DFT results

[HISS] a Si vacancy with added 2 H near the interface of SiO2 on the polar faces of 4H-SiC, 0.7 Å into the 4H-SiC from interface 1, the Si face, (0001), of 4H-SiC against SiO2 (remark: one site in one model; a broken-symmetry spin state; the same calculation in HSE06 missed its lab check): transition level above valence band of 4H-SiC (0/-1) = 1.70 eV